Compound  Space group  System  experiment  Functional  Remark  Energy of formation [eV]
C15 YIr2  Fd-3m  neutral Y vacancy, 24-atom host supercell, Y-rich regime  -  DFT (PBE)  doubtful: it includes the strain energy of another functional's geometry  4.03
SnSi2Ge3  Cm  neutral Ge vacancy (site 4 of 4), 36-atom cell, chemical potentials of the pure elements  -  PET-OMat-S (machine-learned potential)  -  3.35
In3As2Sb  P3m1  neutral antisite Sb on the In sublattice (next to 4 As), 24-atom cell, chemical potentials of the pure elements  -  r2SCAN meta-GGA  doubtful  1.85
ScTiN2  Pmmn  neutral Ti vacancy, 32-atom cell, chemical potentials of the pure elements  -  DFT (PBE)  -  4.36
Li2CuO2  Immm  neutral O vacancy, 25-atom cell, chemical potentials of the pure elements  -  MACE-MPA-0 (machine-learned potential)  -  2.86
Ga3PAs2  P3m1  neutral Ga interstitial, 24-atom cell, from the pure elements  -  r2SCAN+D3(BJ)  doubtful: it includes the strain energy of another functional's geometry  3.61
Pb2TiSnO6  I4mm  neutral O vacancy (site 2 of 3), 30-atom cell, chemical potentials of the pure elements  -  DFT (PBEsol)  -  3.10
GeSi2N4  Pm  neutral Si vacancy (site 1 of 4), 28-atom cell, chemical potentials of the pure elements  -  r2SCAN meta-GGA  doubtful: it includes the strain energy of another functional's geometry  11.80
t-HfO2  -  neutral Li interstitial, 24-atom host supercell, O-rich regime  -  DFT (PBE)  doubtful: it includes the strain energy of another functional's geometry  2.65
C40 CrSi2  -  neutral antisite Si on the Cr sublattice, 27-atom host supercell, Cr-rich regime  -  DFT (PBEsol)  doubtful: it includes the strain energy of another functional's geometry  5.21
In2PSb  P-4m2  neutral antisite In on the Sb sublattice, 32-atom cell, chemical potentials of the pure elements  -  DFT (PBEsol)  -  1.41
Ge3C  P3m1  neutral Ge vacancy (site 6 of 6), 32-atom host supercell, C-rich regime  -  AM05  doubtful: it includes the strain energy of another functional's geometry  0.19
Ga4TeSeS2  -  neutral S vacancy (site 1 of 2) in a sheet, 32-atom cell, from the pure elements  -  DFT (PBEsol)  -  3.18
W2GeSi3  Cmmm  neutral Si vacancy (next to 2 Ge, 3 Si and 5 W), 24-atom cell, chemical potentials of the pure elements  -  PET-OMat-S (machine-learned potential)  -  2.00
ScSb3Se4Te2  Cm  neutral Se vacancy (next to 3 Sb and 3 Sc), 30-atom cell, chemical potentials of the pure elements  -  optB88-vdW  doubtful: it includes the strain energy of another functional's geometry  2.34
Hf  Fm-3m  neutral single vacancy, 27-atom cell, chemical potentials of the pure elements  Hf (α (hcp), P63/mmc): vacancy formation energy = 2.45 eV  DFT (PBE)  -  2.02